unpassivated silicon (100) in the p(2×2) tilted-dimer structure, Ta atom (bonded to 5 F, and to Si of the surface) of intact adsorbed TaF5, coverage 0.85 per nm² | HSE06 ΔSCF on r2SCAN+rVV10 geometries (remark: not checked against measurements; partly dissociated, with a bond stretched by over 18%; less sure, as electrons probably drifted into a level that the hole pulls down; less sure for a transition metal in a compound) | Ta 4f7/2 BE shift from Ta with 5 bonded F neighbors in TaF5 vapor -3.96 eV
clean Cu(111), reaction Hf(NMe2)4 → C8H23HfN4* + H* (by C-H scission; Hf(NMe2)4 = tetrakis(dimethylamido)hafnium) at a full inhibitor layer of 2,2,6,6-tetramethyl-3,5-heptanedione (enol) (bound by Hthd → C11H19O2* + ½ H2; 1.3 per nm²), less one molecule per cell,, 1.48 nm² cell | optB88-vdW//r2SCAN+rVV10 (remark: not checked against measurements) | ETS relative to the separated reactants -0.80 eV | barrier height measured from the adsorbed state 0.98 eV | reaction energy from the separated reactants to the adsorbed products -1.18 eV
hafnium mononitride in Fm-3m, no. 225, randomly placed Cl atoms on N sites, 5.8 per 100 lattice sites, or 12% of the N sites | PBEsol | root mean square deviation (RMSD) of atomic positions from the lattice sites 0.16 Å | largest principal strain against the perfect crystal at equal volume (in any cell, uncertain by up to 2 points) 0.6 %
wurtzite GaN co-doped with Ca (8.33% of cation sites) and Hf (8.33% of cation sites), stress-free, one quasi-random Ga40Ca4Hf4N48 cell | r2SCAN+rVV10 | effective coordination of Ga atoms 3.9 | average bond distance of Ga to its bonded neighbors 1.953 Å | effective coordination of Ca atoms 4.0 | average bond distance of Ca to its bonded neighbors 2.264 Å | effective coordination of Hf atoms 4.1 | average bond distance of Hf to its bonded neighbors 2.057 Å